Task: estimate the PBEsol result for Li2CN2 (space group I4/mmm) (-0.5% biaxial strain in the (001) plane).
Answer: ε_⊥ (normal to the (001) plane) 0.313 %

Task: estimate the TASK result for TiBr2I2 (space group Cmmm).
Answer: computed electronic band gap 0.82 eV

Task: estimate the GAM result for Pb2ZnHgTe4 (space group P2/m) (at 3 GPa).
Answer: N(E) within ~0.2 eV of E_F 0.254 states/eV per atom

Q: What does PBEsol give for Ta5VPt2 (space group P-4m2) (spins ferromagnetic)?
A: The cell volume per atom is 16.4 Å^3/atom.